Computed values

[PET-MAD-S 1.6 (machine-learned potential)] HfVCN in P-6m2: lowest zone-centre optic mode frequency (negative when imaginary) = 83.07 cm⁻¹
[r²SCAN+D3(BJ)] trigonal TiCsO6I in P312, #149: lowest zone-centre optic mode frequency (negative when imaginary) = 58.69 cm⁻¹, mean high-frequency relative permittivity = 3.332, polarization-averaged long-wavelength refractive index = 1.825, Δn (ne − no) = -0.333
[HSE06] AgSbF6 in R-3: lowest zone-centre optic mode frequency (negative when imaginary) = 34.24 cm⁻¹
[PET-OMat-S (machine-learned potential)] antiperovskite HgMn3N (remark: not the ground state): lowest zone-centre optic mode frequency (negative when imaginary) = 138.1 cm⁻¹